The band of the O-H stretch of weakly hydrogen-bonded OH bonded to Si (2 modes per cell) at the reacting site before the step O-Ru(C5H5)* + HCOOH → O-Ru(O2CH)* + CpH (earlier: RuCp2 binds at O-H and loses Cp as CpH) on α-cristobalite SiO2(101) surface with 4.9 single silanol groups per nm² (1.6 nm² per periodic cell) was studied in DFT-PBEsol, where its mean bond length ⟨r⟩ of the stretching bonds equals 0.985 Å.